Task: estimate the PBEsol result for Hf4NiSi (#124).
Answer: DOS within ~0.4 eV of EF 0.944 states/eV per atom, Hill-averaged shear modulus GH 47.39 GPa, Young's modulus (Voigt–Reuss–Hill average) 128.1 GPa, single-crystal elastic constant C11 222.3 GPa, single-crystal elastic constant C12 132.6 GPa and single-crystal elastic constant C13 91.72 GPa

Task: estimate the HSE06 result for InGaAl8As8Sb2 (Pm).
Answer: calculated density 4.197 g/cm^3, mean NN distance 2.484 Å, lattice parameter a 7.124 Å, lattice parameter b 4.110 Å, unit-cell parameter c 16.97 Å and angle β between the conventional lattice vectors a and c 98.08 deg